First-principles data

orthorhombic CaZn<sub>3</sub>O<sub>4</sub> (Amm2) was studied in rigid-ion Morse (force field), where its mean atomic volume equals 13.8 Å³/atom.